{"compound": "the gas-phase reaction Mo(MeCp)(CO)(NO) + HOSiH2OSiH2OH → MoH(OSiH2OSiH2OH)(MeCp)(CO)(NO)", "system": "second reactant: a molecular model of a pair of neighbouring silanols; surface modeled: silica", "method": "r²SCAN-D4//ωB97X-D3(BJ)", "remark": "not checked against measurements; a proton relay through the neighboring OH wasn't searched, and can be far lower", "enthalpy of the singlet transition state relative to the separated reactants at 298 K [kJ/mol]": -66.3}
{"compound": "single H atom inserted into amorphous Ir45Ta55", "system": "mean value for the set of cells", "method": "r²SCAN on a learned potential's geometries", "remark": "a learned potential made the glass", "mean hop length along the easiest endless path [Å]": 1.3}
{"compound": "amorphous SiO2 with 4.1 OH per nm²", "system": "trichloro(cyclopentadienyl)hafnium adsorbed on a full inhibitor layer of (dimethylamino)trimethylsilane (bound by SiMe3(NMe2) + H* → SiC3H9* + C2H7N; 2.8 per nm²), 1.45 nm² cell", "method": "transition-state theory on r²SCAN+rVV10", "remark": "not checked against measurements; one patch of a glass that a learned potential made; the slab has a lower form; with estimated vibrations", "150 °C rate constant for desorption as the intact molecule, as log10(k/s⁻¹)": 12.3}
{"compound": "Si", "space_group": "Fd-3m, no. 227", "system": "ordered alloy with O on 1 of 16 Si sites, neutral Imm2 Si15O cell, (111)[11-2] shear, other stress components relaxed", "method": "RPBE", "remark": "the cell distorts with no load, and only one orientation of that was followed", "shear component of the Cauchy stress at an imposed shear strain of 21% [GPa]": 6.12, "shear component of the Cauchy stress at an imposed shear strain of 24.5% [GPa]": 6.39, "shear component of the Cauchy stress at an imposed shear strain of 28% [GPa]": 6.47, "shear component of the Cauchy stress at an imposed shear strain of 31.5% [GPa]": 6.44, "shear component of the Cauchy stress at an imposed shear strain of 35% [GPa]": 5.78}